Computed values

crystal & case & method & remark & 0 K thermochemical threshold energy [eV] \\
\hline
gas-phase electron-impact dissociative ionization HfOBr2 + e⁻ → O⁺ + HfBr2 + 2e⁻ & - & B2GP-PLYP-D3(BJ)//ωB97X-D3(BJ) & not checked against measurements & 21.07 \\
ionizing electron–ScCl3(C2H4) collision producing ScCl3 + C2H4⁺ + 2e in the gas phase & - & PBE0-D3(BJ)//ωB97X-D3(BJ) & not checked against measurements & 11.04 \\
gas-phase electron-impact dissociative ionization AsH2(SiH3) + e⁻ → H⁺ + AsH(SiH3) + 2e⁻ & - & ωB97M-V//ωB97X-D3(BJ) & not checked against measurements & 16.53 \\
gas-phase electron-impact dissociative ionization NiHBr + e⁻ → Br⁺ + NiH + 2e⁻ & - & B2GP-PLYP-D3(BJ)//ωB97X-D3(BJ) & not checked against measurements; spin-contaminated & 14.89 \\
gas-phase dissociative electron attachment e⁻ + MoMeF3 → MoMeF2⁻ + F & - & ωB97M-V//ωB97X-D3(BJ) & not checked against measurements & 4.03 \\
Cl-loss channel forming ZrClBr2⁻ in DEA to gaseous ZrCl2Br2 & - & PBE0-D3(BJ)//ωB97X-D3(BJ) & not checked against measurements; a ground state's spin is unsure & 3.38 \\
Cl-loss channel forming ScCl2⁻ in DEA to gaseous ScCl3 & - & r2SCAN-D4//ωB97X-D3(BJ) & not checked against measurements & 3.84 \\
gas-phase dissociative electron attachment e⁻ + SiH(OEt)3 → SiH(OEt)2 + OEt⁻ & - & r2SCAN-D4//ωB97X-D3(BJ) & not checked against measurements & 3.35 \\
gas-phase dissociative ionization e⁻ + MoCp2(OH) → MoCp(OH)⁺ + Cp + 2 e⁻ & - & ωB97M-V//ωB97X-D3(BJ) & not checked against measurements & 9.41 \\
the gas-phase dissociative ionization e⁻ + SnH3 → SnH2⁺ (as loosely held pieces) + H + 2 e⁻ & - & PBE0-D3(BJ)//ωB97X-D3(BJ) & not checked against measurements & 9.78 \\
gas-phase dissociative ionization e⁻ + AlH2(NHtBu) → AlH2⁺ + NHtBu + 2 e⁻ & - & CCSD(T)//ωB97X-D3(BJ) & not checked against measurements & 11.51 \\
gas-phase reaction e + WS → S⁺ + W + 2e & - & PBE0-D3(BJ)//ωB97X-D3(BJ) & not checked against measurements; includes a large, rough spin-orbit shift; a ground state's spin is unsure & 15.12 \\
the gas-phase dissociative ionization e⁻ + Ta(OEt)5 → Ta(OEt)4⁺ + OEt + 2 e⁻ & - & ωB97M-V//ωB97X-D3(BJ) & not checked against measurements; a structure keeps a stray imaginary mode & 8.75 \\
gas-phase dissociative ionization e⁻ + RhMeF → RhF⁺ + CH3 + 2 e⁻ & - & B2GP-PLYP-D3(BJ)//ωB97X-D3(BJ) & not checked against measurements & 11.36 \\
gas-phase electron-impact dissociative ionization ReF4 + e⁻ → F⁺ + ReF3 + 2e⁻ & - & PBE0-D3(BJ)//ωB97X-D3(BJ) & not checked against measurements & 22.10 \\
the gas-phase dissociative ionization e⁻ + CoCl(CO) → CoCl⁺ + CO + 2 e⁻ & - & PBE0-D3(BJ)//ωB97X-D3(BJ) & not checked against measurements & 10.54 \\
the gas-phase dissociative ionization e⁻ + MoBr2(CO)2 → MoBr2(CO)⁺ + CO + 2 e⁻ & - & B2GP-PLYP-D3(BJ)//ωB97X-D3(BJ) & not checked against measurements & 9.93 \\
gas-phase dissociative ionization e⁻ + NEt → C2H5 + N⁺ + 2 e⁻ & parent molecule: ethylnitrene & PBE0-D3(BJ)//ωB97X-D3(BJ) & not checked against measurements & 17.95 \\
the gas-phase dissociative electron attachment e⁻ + SnMe(SiH3) → Sn(SiH3) + CH3⁻ & - & CCSD(T)//ωB97X-D3(BJ) & not checked against measurements & 2.22 \\
gas-phase dissociative ionization e⁻ + Zr(SiMe3)Cl3 → Zr(SiMe3)Cl2⁺ (rearranged) + Cl + 2 e⁻ & - & B2GP-PLYP-D3(BJ)//ωB97X-D3(BJ) & not checked against measurements & 11.43 \\
gas-phase dissociative ionization e⁻ + HfCl4(OMe2) → HfCl4 + Me2O⁺ + 2 e⁻ & - & ωB97M-V//ωB97X-D3(BJ) & not checked against measurements & 10.52 \\
gas-phase dissociative ionization e⁻ + Zn(SiMe3) → Zn⁺ + SiMe3 + 2 e⁻ & - & CCSD(T)//ωB97X-D3(BJ) & not checked against measurements & 10.01 \\
gas-phase dissociative ionization e⁻ + WMe5 → WMe4⁺ + CH3 + 2 e⁻ & - & ωB97M-V//ωB97X-D3(BJ) & not checked against measurements & 8.30 \\
gas-phase dissociative ionization e⁻ + CuCl(py) → Cu(py)⁺ + Cl + 2 e⁻ & py: pyridine & ωB97M-V//ωB97X-D3(BJ) & not checked against measurements & 10.38 \\